First-principles data

Task: estimate the HISS result for PuIn in P4/mmm.
Answer: theoretical band gap 0.00 eV

Task: estimate the DFT (r2SCAN) result for Al_Ga in Mg₂PdGa₃ in No. 194 (1 in 18).
Answer: lattice parameter a 5.235 Å, cell length c 8.487 Å, doped-site bond distance d_avg, averaged over the 6 nearest neighbours 2.588 Å and change in average atomic volume 0.048 %

Task: estimate the hybrid DFT (HSE06) result for a (111) slab of Nb (about 11 Å thick, with Ti for the outermost Nb).
Answer: DOS near E_F (about ±0.2 eV) 0.962 states/eV per atom

Q: What does DFT (r2SCAN) give for Cs_K (next to 3 As, 6 K and 1 P) in K₄ZnAsP in No. 160 (1 in 16)?
A: The ΔE_sub is 0.18 eV.